Computed values

r²SCAN+U gives NaAg2NiCl6 (P1) an average partial charge on sodium by Bader partitioning of 0.89 e, an average partial charge on silver by Bader partitioning of 0.75 e, an average partial charge on nickel by Bader partitioning of 1.20 e and an average partial charge on chlorine by Bader partitioning of -0.60 e.
DFT-r2SCAN gives monoclinic LiV$_2$Se$_4$ (C2/m) an average partial charge on lithium by Bader partitioning of 0.90 e, an average partial charge on vanadium by Bader partitioning of 1.40 e and an average partial charge on selenium by Bader partitioning of -0.93 e.
r²SCAN+rVV10 gives triclinic C$_6$H$_8$Na$_2$O$_{11}$S$_2$ (P$\bar{1}$) an average partial charge on sodium by Bader partitioning of 0.90 e, an average partial charge on hydrogen by Bader partitioning of 0.57 e, an average partial charge on carbon by Bader partitioning of 0.26 e, an average partial charge on oxygen by Bader partitioning of -1.34 e and an average partial charge on sulfur by Bader partitioning of 3.41 e.
r²SCAN+rVV10 gives rhombohedral Ga$_2$BiAs (R3m) an average partial charge on gallium by Bader partitioning of 0.51 e, an average partial charge on bismuth by Bader partitioning of -0.32 e and an average partial charge on arsenic by Bader partitioning of -0.70 e.
r²SCAN+rVV10 predicts that orthorhombic Y$_2$Te$_3$ (Fddd) has an average partial charge on yttrium by Bader partitioning of 1.86 e and an average partial charge on tellurium by Bader partitioning of -1.24 e.
DFT-r2SCAN gives AuNSc3 (C2/c, #15) an average partial charge on scandium by Bader partitioning of 1.61 e, an average partial charge on gold by Bader partitioning of -2.81 e and an average partial charge on nitrogen by Bader partitioning of -2.01 e.
DFT-r2SCAN gives monoclinic LaRhGe (P2$_1$/c) an average partial charge on lanthanum by Bader partitioning of 1.44 e, an average partial charge on rhodium by Bader partitioning of -1.02 e and an average partial charge on germanium by Bader partitioning of -0.42 e.
r²SCAN+rVV10 predicts that monoclinic Cs$_4$AsH (C2/c) has an average partial charge on cesium by Bader partitioning of 0.65 e, an average partial charge on arsenic by Bader partitioning of -1.85 e and an average partial charge on hydrogen by Bader partitioning of -0.75 e.